Calculated properties

## amorphous HfO2 between W(110) electrodes with 6.2 more O per nm², model's only W atom bonded to eight W and two O in the electrode in a stack
PBEsol on r2SCAN geometries results
remark: atoms' shifts narrowly missed their lab check; one small model of the interface; the stack has a lower, rebuilt form
W 4f XPS chemical shift in the initial-state picture, measured from the mean line position inside the electrode: 0.53 eV

## W(110)/a-SiO2/W(110) MIM structure with 1.8 added oxygen atoms per nm², model's only W atom bonded to ten W, one O and one Si in the electrode in a stack
PBEsol on r2SCAN geometries results
remark: atoms' shifts narrowly missed their lab check; one small model of the interface; the stack has a lower, rebuilt form
W 4f XPS chemical shift in the initial-state picture, measured from the mean line position inside the electrode: 0.10 eV

## W(110)/a-Al2O3/W(110) MIM structure with 6.2 added oxygen atoms per nm², model's only W atom bonded to ten W and one O in the electrode in a stack
PBEsol on r2SCAN geometries results
remark: atoms' shifts narrowly missed their lab check; one small model of the interface; the stack has a lower, rebuilt form
W 4f XPS chemical shift in the initial-state picture, measured from the mean line position inside the electrode: 0.19 eV

## W(001)/Hf0.5Zr0.5O2/W(001) heterostructure with Hf0.5Zr0.5O2 in the orthorhombic phase, model's only W atom bonded to 13 W and one Hf in the electrode in a stack
PBEsol on r2SCAN geometries results
remark: atoms' shifts narrowly missed their lab check; one small model of the interface
W 4f XPS chemical shift in the initial-state picture, measured from the mean line position inside the electrode: -0.02 eV